DFT results

[hybrid DFT (HSE06)] MgCdGe₂As₄ (No. 82), at 1 GPa: theoretical bandgap = 1.13 eV